crystal; symmetry; functional; E_form [eV per atom]
Zn2ScSb; I4/mmm; LDA; -0.3